r2SCAN with semicore states run on amorphous InGaZnO₄ (a-InGaZnO₄), Ga atom (bonded to 6 O at 1.94 to 2.18 Å), quenched, defect-free, sample ID 7 (remark: such values missed their lab check; a learned potential made the glass) finished: quadrupole coupling C_Q of ⁷¹Ga = 13.8 MHz